CaPdAl4 (No. 63) by r2SCAN => DOS within ~0.4 eV of E_F 0.303 states/eV per atom